Computed values

CCCO(ads) → C2(ads) + CO(ads) on Rh(100) by RPBE//rev-vdW-DF2 -> Ea from the adsorbed reactant 0.63 eV
dissociation of adsorbed CH2OH into adsorbed HCHO and H on Ir(100) by RPBE//rev-vdW-DF2 -> Ea from the adsorbed reactant 0.62 eV
reaction Ru(dmpd)2* → Ru(dmpd)* + dmpd* on Ru(0001) precovered with 5.0 O per nm², 1.59 nm² cell, dmpd: 2,4-dimethylpentadienyl by RPBE//rev-vdW-DF2 (remark: DFT didn't follow the whole path; the reactant is unbound in this method, so this means little) -> Ea from the adsorbed reactant 1.01 eV
reaction Mo(CH2CHCH2)Cp(CO)2* → Mo(CH2CCH2)Cp(CO)2* + H* on Mo(321) precovered with 1.8 (Cp) per nm², 1.67 nm² cell by rev-vdW-DF2 (remark: this method missed its lab check on clean surfaces' barriers; an adsorbate's ring lies on the surface, and has nearly left its metal; it may split as it lands) -> Ea from the adsorbed reactant 1.19 eV